Crystal & Symmetry & Case & Theory & Remark & Result \\
\hline
gas-phase dissociative ionization e⁻ + InMe2(NHtBu) → InMe(NHtBu)⁺ + CH3 + 2 e⁻ & - & - & PBE0-D3(BJ)//ωB97X-D3(BJ) & not checked against measurements & 0 K thermochemical limit for the reaction 8.45 eV \\
amorphous phase of In-Ga-Zn-O with 2:1:2 cation stoichiometry & - & Zn atom (bonded to 4 O; 3.67 Å from the defect) at an O vacancy holding one H (charge +1; as H on metal; the missing O was bonded to 2 In and 2 Zn; nearest metals Zn at 1.8 Å, Zn at 1.9 Å, In at 2.2 Å, In at 2.6 Å and Ga at 3.4 Å) & DFT (r2SCAN) & not checked against measurements; a learned potential made the glass; without the cell's charged background, about 0.2 eV higher per unit of positive charge; with the core hole its sign may differ & Zn 1s binding energy shift without final-state effects, relative to the Zn average in the defect-free film 0.37 eV; initial-state chemical shift of the Zn 1s XPS binding energy from the same atom's defect-free value 0.03 eV \\
glassy Ta$_2$O$_5$ & - & reaction Ta-O + NH3 → Ta-NH2 + H-O of one molecule with one Ta-O bond, one bond chosen as representative, 2.02 Å long, coordination 6 O at the attacked Ta and 2 Ta at the leaving O, angle at that O 167° & rev-vdW-DF2 on r²SCAN+rVV10 geometries & barely checked against measurements; a learned potential made the glass; other bonds change too; probably about 0.2 eV too low, to judge by coupled cluster on molecules; the search is unsure in glasses with a metal; includes the molecule's move from another atom, where it may react more easily; the attacked bond doesn't fully break; a higher saddle may lie on the way & ΔE‡ relative to the molecule's lowest minimum beside the bond 2.59 eV \\
fluorite-type CoSi$_2$ & - & substitutional Nb impurity at the Co site (Nb$_{\mathrm{Co}}$) & DFT-PBEsol & not checked against measurements & lowest principal value of the force dipole tensor (positive when it dilates the crystal) 3.3 eV; intermediate eigenvalue of the elastic dipole tensor (positive for lattice expansion) 20.8 eV; largest principal value of the elastic dipole tensor (positive for lattice expansion) 20.8 eV \\
gaseous ReOCl2 & - & name: dichlorooxorhenium & binary-encounter-Bethe (BEB) theory on Hartree-Fock orbitals with an ωB97M-V threshold & not checked against measurements; Hartree-Fock's electronic state may differ from DFT's & total electron impact ionisation cross-section at 70 eV 11.2 Å²; total electron impact ionisation cross-section at 100 eV 11.0 Å²; total electron impact ionisation cross-section at 200 eV 8.93 Å²; total electron impact ionisation cross-section at 500 eV 5.33 Å²; total electron impact ionisation cross-section at 1000 eV 3.26 Å² \\
Mo(110) surface with a 1/2 ML (2×1) oxygen overlayer in threefold sites & - & O atom (bonded to C, and to 2 Mo of the surface) of intact adsorbed CF3COOH, adsorption density 0.89 nm⁻² & RPBE ΔSCF on r²SCAN+rVV10 geometries & its lab check passed, but had no case like this; at best metastable, as a reacted form is lower & oxygen 1s electron binding energy below the Fermi level after calibration against a single experimental peak 532.78 eV \\
4H-Ag & #194 & - & hybrid DFT (HSE06) & not checked against measurements & total Fermi surface area, summed over both spins 35.4 Å⁻²; mean Fermi velocity v$_F$ 16.3 ×10⁵ m/s; electronic density of states at the Fermi energy, N(E$_F$) 0.240 states/(eV atom) \\
clean Rh(111) & - & surface Rh atom (bonded to 9 Rh, and to Ru of the adsorbate; level with the adsorbate-free surface's top heavy atom; one of 2 alike) beside intact adsorbed Ru(EtCp)2, adsorption density 1.01 nm⁻² & r²SCAN ΔSCF on r²SCAN+rVV10 geometries & its lab check passed, but had no case like this; partly dissociated, with a bond stretched by over 18% & rhodium 3d5/2 electron binding energy below the Fermi level after calibration against a single experimental peak 306.91 eV; Rh 3d5/2 binding energy shift relative to the substrate peak -0.31 eV; initial-state component of the Rh 3d5/2 binding energy shift with respect to the substrate line -0.37 eV; core-hole screening contribution to the Rh 3d5/2 BE shift relative to the substrate signal 0.06 eV \\
GaN & #186 & Bi substituting for N at an extrinsic stacking fault (ESF) on (0001), charge state 0 & PBEsol on r²SCAN geometries & not checked against measurements & segregation energy at the site closest to the fault plane (negative = bound) -0.060 eV; segregation energy at the lowest-energy site near the fault (negative = bound) -0.101 eV \\
amorphous phase of In-Ga-Zn-O with 2:2:1 cation stoichiometry & - & Ga atom (bonded to 4 O at 1.82 to 1.87 Å) (the lower in coupling of 2 such), defect-free, melt-quenched sample 8 & DFT (r2SCAN) & such values missed their lab check; a learned potential made the glass & NQCC C_Q for Ga-71 17.2 MHz; electric field gradient asymmetry parameter 0.08 \\
BP & #216 & Shockley partial with its Burgers vector at 90° to the dislocation line, Burgers vector 1/6⟨112⟩, line along ⟨110⟩, glide plane (111), core structure: glide set, with the single-period reconstruction, dipole array with cores 16 Å apart & DFT (r2SCAN) & this method missed its lab check; the cell has little or no gap, so it may not be converged & core energy relative to the lowest-energy core structure in r2SCAN, average of the B and P cores 0.093 eV/Å \\
slab model of the orthorhombic Pca21 Hf$_{0.5}$Zr$_{0.5}$O$_2$ (110) surface (free-standing, 8 cation layers) & - & polar axis along c, alternating Hf/Zr layers, 3 extra O per 37 Å² on each face, bound as peroxide & r²SCAN+rVV10 & the same calculation in HSE06 missed its lab check; the k-mesh can miss a band edge & ionisation energy from the bulk band edge (face with the higher vacuum level) 9.15 eV; IP (bulk VBM, lower-vacuum-level side) 8.74 eV \\